Computed values

formula; space group; system; functional; density of states within about 0.4 eV of the Fermi level [states/eV per atom]
tetragonal Zr4TiN5; I4/m, No. 87; neutral nitrogen self-interstitial, 30-atom simulation cell; HSE06 hybrid DFT; 0.278